Crystal; System; Functional; Remark; Initial-state chemical shift of the In 1s binding energy from its mean in the defect-free film [eV]; Change in the atom's initial-state In 1s binding energy on introducing the defect [eV]
amorphous InGaZnO4 (cooled at 270 K/ps); "In atom (bonded to 6 O; 3.88 Å from the defect) at an O vacancy holding one H (charge +1; as H on metal; the missing O was bonded to 2 In and 2 Ga; nearest metals Ga at 1.8 Å, In at 2.1 Å, Ga at 2.3 Å, In at 2.5 Å and In at 3.6 Å)"; r2SCAN; "not checked against measurements; a learned potential made the glass; without the cell's charged background, about 0.2 eV higher per unit of positive charge; with the core hole its sign may differ"; -0.08; 0.11